First-principles data

Compound  Space group  System  Theory  Remark  Result
BaIrAuSb2  P4/nmm, no. 129  gold-197 Mössbauer spectra  r2SCAN+rVV10  -  quadrupole splitting (Au) -1.01 mm/s; field gradient Vzz (Au) -9.57 ×10²¹ V/m²; field gradient's asymmetry (Au) 0.00
Zn4BeS5  I-4m2, no. 119  Zn self-interstitial, Δμ at the growth limit of lowest defect ΔHf  r2SCAN with HSE06 band edges  further charges may be stable  formation energy with Fermi level at valence band top (charge +2) -1.68 eV; formation energy with Fermi level at valence band top (charge +1) 1.33 eV; formation energy with Fermi level at valence band top (charge 0) 3.85 eV
V6Cr5Co  Immm, no. 71  -  r2SCAN + SOC  -  magnetic anisotropy constant 0.053 MJ/m³; magnetic anisotropy energy 0.0041 meV per magnetic atom
NiPd  R-3m, no. 166  -  r2SCAN + SOC  -  orbital moments (spins along a, Pd) 0.021 μB